Simulation summary

## monoclinic ZrO<sub>2</sub> (P2<sub>1</sub>/c, #14), F replacing O (F<sub>O</sub>), O site with CN = 3, q = +1, defect conc. 1E20/cm3, excl. free-carrier scattering, direction-averaged
PBEsol (partly with r2SCAN force constants) + T-matrix and Boltzmann transport results
remark: the same calculation in r2SCAN missed its lab check on dopants that give free carriers; the defect's scattering is probably a little low; the host's anharmonic force constants fit less well than usual
lattice thermal conductivity κ<sub>L</sub> at 300 K including only the force-constant perturbation of the defect: 10.4 W/m-K

## Pca2_1 Hf<sub>0.5</sub>Zr<sub>0.5</sub>O<sub>2</sub>(001) ferroelectric capacitor with Si-terminated WSi<sub>2</sub>(001) electrodes under short-circuit boundary conditions, 8 cation planes thick, ordered alloy, tetragonal WSi2 strained to fit the film, abrupt single-domain model, polarization counted from cubic fluorite, polarized from bottom to top, with one O moved from the film's outermost layer into the electrode at the bottom interface, one per 53 Å², neutral cell
RPBE on r2SCAN+rVV10 geometries results
remark: not checked against measurements; an unfinished lab check has two electrodes in the wrong order
E(O moved into electrode) − E(O on its original site): 3.53 eV

## zincblende Si<sub>0.5</sub>Ge<sub>0.5</sub> (F-43m, #216), P–vacancy defect pair (P<sub>Ge</sub>–V<sub>Si</sub>), an ordered alloy, charge 0, spin 1/2, about Cs symmetry, nucleus: Ge with 4 Si at 2.40 to 2.41 Å, 3.99 Å from the atom with the most spin, mean of 2 alike
DD-PBE0 on HSE06 geometries results
remark: the isotropic part lacks core polarization
a<sub>iso</sub>(⁷³Ge): -9.97 MHz
b(⁷³Ge) (hyperfine tensor with A∥ = a + 2b): -2.16 MHz

## a free-standing (010) film of 6 cation layers cut from monoclinic (P21/c) HfO2, with 1 HF taken up on each face per 26 Å² cell
r2SCAN on r2SCAN+rVV10 geometries results
remark: not checked against measurements
surface energy γ (mean of both faces, relative to the crystal and free HF at 0 K): 0.3 J/m2
energy with respect to the bulk monoclinic (P21/c) phase and isolated HF at 0 K: 95.2 meV per cation
integral adsorption energy per HF, starting from the uncovered film (negative for exothermic uptake): -2.000 eV

## quartz (SiO<sub>2</sub>) (P3<sub>2</sub>21, #154), Os replacing Si (Os<sub>Si</sub>), ground-state configuration in each charge state
HSE06 results
remark: the spin is unsure; not checked against measurements
formation energy change ΔE<sub>form</sub> of the defect in charge state 0 for a -1.5% hydrostatic change in cell volume: 28 meV
formation energy change ΔE<sub>form</sub> of the defect in charge state 0 for a +1.5% hydrostatic change in cell volume: -23 meV
change in defect formation energy at -2% biaxial strain in the (001) plane for charge state 0: 10 meV
change in defect formation energy at +2% biaxial strain in the (001) plane for charge state 0: 1 meV
formation enthalpy change of the defect in charge state 0 with uniaxial loading along [100] to -1% strain, preferred orientation: -27 meV
formation enthalpy change of the defect in charge state 0 with uniaxial loading along [100] to +1% strain, preferred orientation: -18 meV

## Si(100)-(2×1) with coadsorbed NH<sub>2</sub> and H (one pair per dimer, all NH<sub>2</sub> along one edge of the dimer row), band of the antisymmetric C-H stretch of CH3 bonded to Si (6 modes per cell) at the reacting site after the step N-H* + SiMe3(NMe2) → N-SiMe3* + HNMe2, simulation cell of 1.2 nm²
rev-vdW-DF2 results
remark: the product may have lower forms
d<sub>avg</sub> of the bonds involved in the stretching mode: 1.103 Å

## gaseous TaF4(NHMe)
PBE0-D3(BJ) results
dipole moment: 2.95 D
HOMO energy level: -8.23 eV
calculated HOMO–LUMO gap: 6.09 eV
E<sub>ZPE</sub>: 166.4 kJ mol⁻¹
standard molar entropy S°_m(298 K): 407 J/(mol K)
strongest infrared absorption peak, harmonic wavenumber: 645 1/cm

## the gas-phase dissociative ionization e⁻ + Se(SH) → Se + SH⁺ + 2 e⁻
B2GP-PLYP-D3(BJ)//ωB97X-D3(BJ) results
remark: not checked against measurements
E<sub>th</sub> (thermochemical, 0 K): 12.92 eV

## GaNb4S8 (F-43m), r2SCAN structure
r2SCAN + Boltzmann transport with a constant mean free path results
remark: this method missed its lab check
295 K Hall concentration (unsigned, from the mean Hall coefficient): 0.669 ×10²² cm⁻³
Hall mobility per nm of mean free path at 295 K: 2.13 cm² V⁻¹ s⁻¹

## HfO<sub>2</sub> in the tetragonal P42/nmc structure with Ca replacing 3.12% of the cations, charge-balanced by vacancies on 1.56% of the O sites, epitaxial constraint: polar phase (111), biaxial strain -2%, orientation of lowest energy for this phase, 1 SQS, Hf<sub>31</sub>CaO<sub>63</sub>
LDA results
remark: the same calculation in r2SCAN+rVV10 missed its lab check; the tetragonal cell is distorted, and is tetragonal only on average
film energy relative to the polar orthorhombic phase (Pca2_1) film: 22.2 meV per formula unit

## a-InGaZnO<sub>4</sub> cooled at a rate of 3 × 10¹² K/s, O atom (bonded to 3 Ga and 1 Zn; 3.31 Å from the defect) at an O vacancy (charge 0; the missing O was bonded to 2 In and 1 Ga; nearest metals Ga at 1.6 Å, In at 1.8 Å, In at 2.4 Å, Ga at 3.3 Å and Zn at 3.4 Å)
r2SCAN results
remark: not checked against measurements; a learned potential made the glass; with the core hole its sign may differ
initial-state contribution to the O 1s binding energy shift from the average over O atoms in the defect-free film: 0.36 eV
initial-state O 1s core-level shift (CLS) from the same atom's binding energy in the pristine structure: -0.20 eV

## amorphous multicomponent oxide with In, Ga and Zn cations in a mole ratio of 2:1:1, In atom (bonded to 5 O; 3.79 Å from the defect) at an O vacancy holding two H (charge +2; as one H on metal and a hydroxyl; the missing O was bonded to 1 In, 1 Ga and 1 Zn; nearest metals Ga at 1.8 Å, Zn at 2.1 Å, In at 2.1 Å, Ga at 3.0 Å and Zn at 3.6 Å)
r2SCAN results
remark: such values missed their lab check, which had only other elements; a learned potential made the glass; includes a lasting rearrangement of the glass
QCC C_Q for In-115: 167 MHz
electric-field-gradient (EFG) asymmetry η: 0.82

## wurtzite ZnO containing 8.33 at.% calcium relative to total cations, (0001) film, biaxial strain ε = -1%, one quasi-random cation arrangement in a Zn<sub>44</sub>Ca<sub>4</sub>O<sub>48</sub> cell
r2SCAN+rVV10 results
remark: not checked against measurements
square of the thickness-mode electromechanical coupling factor k<sub>t</sub>: 9.3 %

## reaction Ru(acac)2(CO)2* → Ru(CH3C(O)CC(CH3)O)(acac)(CO)2* + H* on Ru/Si-terminated CsCl-type RuSi(110), acac: acetylacetonate
optB88-vdW//rev-vdW-DF2 results
remark: the same calculation in rev-vdW-DF2 missed its lab check
energy barrier for the surface reaction from the adsorbed initial state: 1.07 eV
transition-state energy referenced to the vapour-phase reactant: 0.00 eV

## bare Mo(110), reaction SiMe3(NHSiMe3) → hmds* + H* (by N-H scission; SiMe3(NHSiMe3) = hexamethyldisilazane), 1.12 nm² cell, gas at 10 Pa
transition-state theory on optB88-vdW//r2SCAN+rVV10 results
remark: r2SCAN+rVV10 missed its lab check on sticking probabilities; assumes that the H is carried off; with estimated vibrations
log10 of the net rate per site in s⁻¹ at 150 °C, ignoring competing reactions: 0.7
log10 of the net rate per site in s⁻¹ at 250 °C, ignoring competing reactions: 0.1
log10 of the net rate per site in s⁻¹ at 350 °C, ignoring competing reactions: -0.2
log10 of the net rate per site in s⁻¹ at 450 °C, ignoring competing reactions: -0.4

## gas-phase reaction P(iPr)3 → P(iPr)2 + iPr
ωB97M(2)//PBE0-D3(BJ) results
bond-breaking enthalpy at 298 K: 282.9 kJ mol⁻¹

## beta-Si<sub>3</sub>N<sub>4</sub> (P6<sub>3</sub>/m, #176), Ti interstitial (Ti<sub>i</sub>), charge +1, spin 3/2, about S6 symmetry, nucleus: Ti with 6 N at 2.43 Å, part of the defect and with the most spin
r2SCAN on HSE06 geometries results
remark: transition-metal guests' couplings missed their lab check; the orbital term is left out, and may be large; in a test radical the isotropic part was over 25% off the all-electron value
⁴⁷Ti anisotropic hyperfine coupling b (A∥ = a + 2b): -0.94 MHz

## OH-terminated amorphous TiO<sub>2</sub> (4.1 OH nm⁻²), reaction [C4H9S]* + MoCl5 → Cl* + [C4H9S]MoCl4 at a full inhibitor layer of butanethiol (bound by BuSH + OH* → C4H9S* + H2O; 2.7 per nm²), 1.46 nm² surface unit cell, gas-phase pressure of 10 Pa
transition-state theory on rev-vdW-DF2//r2SCAN+rVV10 results
remark: not checked against measurements; from a constrained structure, not a true saddle; one patch of a glass that a learned potential made; the adsorbed product is only the whole precursor, with a bridging ligand; the products lie above the transition state; the separated products may be too high; with estimated vibrations
log10 of the net rate per site in s⁻¹ at 250 °C, ignoring competing reactions: 4.1
log10 of the net rate per site in s⁻¹ at 400 °C, ignoring competing reactions: 4.1
log10 of the net rate per site in s⁻¹ at 550 °C, ignoring competing reactions: 4.0

## an isolated pair of neutral Zr and Ag atoms, lowest electronic state found, spin-unrestricted
scalar-relativistic r2SCAN results
mean-square total spin ⟨S²⟩ at a distance of 0.3 Å: 0.77
mean-square total spin ⟨S²⟩ at a distance of 0.35 Å: 3.76
mean-square total spin ⟨S²⟩ at a distance of 0.4 Å: 3.75
mean-square total spin ⟨S²⟩ at a distance of 0.45 Å: 1.08
mean-square total spin ⟨S²⟩ at a distance of 0.5 Å: 3.77
mean-square total spin ⟨S²⟩ at a distance of 0.6 Å: 8.75

## gas-phase dissociation SiMe3(NC4H8)⁺ → SiMe2(NC4H8) + CH3⁺, ligand: pyrrolidino
ωB97M-V//ωB97X-D3(BJ) results
remark: not checked against measurements
dissociation energy at 0 K: 6.43 eV

## WC (P-6m2, #187), free-standing (10-10) nanofilm (thickness 0.76 nm), 6 atomic layers thick, inequivalent surfaces, C termination on top
PBEsol on rescaled r2SCAN geometries results
remark: a lower magnetic state may have been missed; functionals differ widely on its moments
maximum magnetic moment per atomic site: 0.00 μ_B

## 3C-SiC crystal (F-43m) with 1.5×10²¹ tin atoms per cubic centimeter incorporated on 3.12% of its silicon sites, periodic dopants in charge state q = 0, undoped lattice parameters from r2SCAN, w/o SOC
LAK on r2SCAN geometries results
remark: not checked against measurements
host-core-aligned shift of the valence band maximum (VBM) with doping: 0.030 eV
fraction of spectral weight preserved at the valence band edge: 93 %
VBM weight on Sn: 3.5 %
conduction-band shift ΔE<sub>c</sub> relative to the undoped crystal, aligned at the host cores: 0.005 eV
unfolded weight at the conduction band edge E<sub>c</sub>: 98 %
percentage contribution of tin to the conduction band minimum (CBM): 4.3 %

## Cl in hcp Ru at the symmetric tilt grain boundary with boundary plane (10-11) and rotation axis [1-210], 1 solute atom per 0.66 nm²
RPBE results
remark: only its sign in r2SCAN was checked against measurements
Rice-Wang change in work of separation per solute atom, solute left in its as-cleaved position (negative if embrittling): -4.60 eV

## gas-phase dissociation Si(OH)(OtBu)3⁺ → Si(OtBu)3⁺ + OH
ωB97M-V//ωB97X-D3(BJ) results
remark: not checked against measurements
dissociation energy at 0 K: 2.22 eV

## reaction of SiH<sub>3</sub>-NHSiH<sub>3</sub> (H-rich nitride or polysilazane model cluster) with liquid water to break the Si–N bond with the aid of H<sub>3</sub>PO<sub>4</sub>, with 3 extra explicit water molecules and 1 M etchant, via an associative route
ωB97M-V/SMD//B3LYP-D4 results
remark: this method missed its lab check; ωB97M-V's Si-N barriers are far below those from measured etch rates
largest free energy barrier at 25 °C measured from the reactants or any preceding minimum: 50.3 kJ mol⁻¹
log10 of the pseudo-first-order Eyring rate constant per bond in s⁻¹ at 25 °C and 1 mol/L etchant: 4.0
base-10 logarithm of the second-order rate constant per bond in L/(mol·s) from the Eyring equation at 25 °C and infinite dilution: 4.0

## tetragonal (P42/nmc) ZrO2 with Ga on 12.5% of the cation sites and Nb on 12.5% of the cation sites, stress-free, one quasi-random Zr24Ga4Nb4O64 cell
HSE06 results
remark: not checked against measurements; the tetragonal cell is distorted, and is tetragonal only on average
calculated energy band gap (counting any defect levels): 4.8 eV

## the gas-phase dissociative electron attachment e⁻ + AsH2(SiMe3) → AsH(SiMe3)⁻ + H
ωB97M-V//ωB97X-D3(BJ) results
remark: not checked against measurements
E<sub>th</sub> (thermochemical, 0 K): 1.55 eV

## fcc Ag
LAK results
remark: not checked against measurements
G/A (ballistic) across (001): 0.855 ×10¹⁵ S/m²
G/A (ballistic) across (110): 0.907 ×10¹⁵ S/m²
G/A (ballistic) across (111): 0.868 ×10¹⁵ S/m²
ballistic conductance per area, mean over all planes: 0.881 ×10¹⁵ S/m²

## amorphous multicomponent oxide with In, Ga and Zn cations in a mole ratio of 4:2:3, O atom (neighbours Zn at 1.95 Å (which has 4 O), Ga at 1.99 Å (5 O), In at 2.10 Å (5 O)), quenched structure 2, no defects, broadening of 1 eV, energy axis shifted so the ZnO peak matches experiment
LAK with a full core hole on r2SCAN geometries results
remark: not checked against measurements; a learned potential made the glass
O K-edge absorption cross section at the 1st of 4 peaks: 0.97 Mb
absolute height of the 2nd of 4 peaks in the oxygen K-edge absorption spectrum: 0.60 Mb
absolute height of the 3rd of 4 oxygen K-edge absorption peaks: 0.39 Mb
O K-edge absorption cross section at the 4th of 4 peaks: 0.37 Mb

## amorphous multicomponent oxide with In, Ga and Zn cations in a mole ratio of 1:2:1, O atom (bonded to 2 In and 1 Ga; 2.76 Å from the defect) at an O vacancy (charge 0; the missing O was bonded to 1 In, 1 Ga and 1 Zn; nearest metals Ga at 1.6 Å, Zn at 1.8 Å, In at 2.0 Å, Zn at 3.4 Å and Ga at 3.5 Å)
r2SCAN results
remark: such values missed their lab check; a learned potential made the glass
¹⁷O C_Q: -3.57 MHz
electric-field-gradient (EFG) asymmetry η: 0.89

## splitting of CH<sub>2</sub>CN* into CH<sub>2</sub>* and CN* on the NiSi<sub>2</sub>(111) surface with silicon as the outermost layer
rev-vdW-DF2 results
remark: not checked against measurements
ΔE<sub>rxn</sub> (species adsorbed separately): 0.68 eV

## bare wurtzite ZnO(10-10), ordered monolayer of the thiol C4H10S (R-SH → RS* + H*, R = butyl, H* on a surface anion), 2-molecule cell, 3.98 molecules/nm²
optB88-vdW on rev-vdW-DF2 geometries results
remark: this kind of calculation missed its lab check; such changes were mostly too negative
ΔΦ (vacuum level shift, no band bending): -0.69 eV